DFT results

Q: What does GGA-PBEsol give for MnFeB₈ in #10 (remark: doubtful: it includes the strain energy of another functional's geometry)?
A: The energy of formation is -0.27 eV per atom.

Task: estimate the GGA-PBEsol result for BaPdF₄ in #140.
Answer: mean electron mass 1.74 electron masses

Q: What does HSE03 give for VNbO₄ in #65 (moments aligned ferromagnetically)?
A: The calculated band gap is 0.00 eV.

Q: What does SevenNet-l3i5 (machine-learned potential) give for TlBiSe₂ in #166 (with the lattice vectors of TlBiS₂)?
A: The lowest optical phonon at the zone centre (negative if imaginary) is 50.31 cm⁻¹.

Q: What does GGA-PBEsol give for MoGeO₄ in #119 (under 6 GPa)?
A: The lowest optical phonon at the zone centre (negative if imaginary) is 146.7 cm⁻¹.

Q: What does r²SCAN give for CoSO4 in Cmcm?
A: The largest spin moment on one atom is 2.574 μB.
When it is measured, the ordered moment is 3.3 μB (α, for Co, 4.2 K).

Q: What does PBE+D3(BJ) give for SeS₂ in #5 (biaxial ε∥ = +2%, (010) plane) (remark: without LO-TO splitting)?
A: The top optical phonon is 429 cm⁻¹.

Q: What does WC give for SnGe₆Si in #160 (biaxial ε∥ = +1%, (112̄0) plane)?
A: The volume is 24.9 Å³ per atom.

Q: What does GGA-PBE give for an atomically thin sheet of WS₂?
A: The lowest optical phonon at the zone centre (negative if imaginary) is 288.2 cm⁻¹.

Task: estimate the PW91 result for GeHf₂O₆ in #21.
Answer: calculated smallest direct gap 4.452 eV

Task: estimate the GGA-PBEsol result for ErReNi4 in F-43m (remark: doubtful).
Answer: density of states within about 0.2 eV of the Fermi level 2.380 states/eV per atom, spin polarisation near the Fermi level -31.79 % and largest spin moment on one atom 2.645 μB

Task: estimate the GGA-PBE result for Al₂AsSb in #160 (+3% uniaxial strain parallel to [112̄0]).
Answer: lowest optical phonon at the zone centre (negative if imaginary) 58.64 cm⁻¹